r²SCAN run on Sc2WO6 (scandium tungsten oxide) in P42/mnm, no. 136, (100) face, O-terminated, with 2 O beneath finished: surface energy σ = 1.14 J/m2